First-principles data

Calculations on the reactant complex of the gas-phase abstraction MoH2Cp2 + O → MoHCp2 + OH (triplet electronic state) with PW6B95-D3(BJ)//ωB97X-D3(BJ) (remark: not checked against measurements) yield a ΔH_298 with respect to the isolated reactants of -125.3 kJ mol⁻¹.